DFT results

| Formula | Functional | Remark | Activation barrier from the separately adsorbed reactants [eV] |
|---|---|---|---|
| reaction Ru(EtCp)* + O* → Ru(cyclo[C(CHCH3)CHCHCHCH])* + OH* on Ru(0001) | optB88-vdW//rev-vdW-DF2 | the same calculation in rev-vdW-DF2 missed its lab check; the barrier may be too low, as DFT didn't follow the whole path | 1.52 |
| reaction of adsorbed N(CH3)2 with adsorbed H2O to form adsorbed HN(CH3)2 and OH on Mo(110) | optB88-vdW//rev-vdW-DF2 | the same calculation in rev-vdW-DF2 missed its lab check | 0.41 |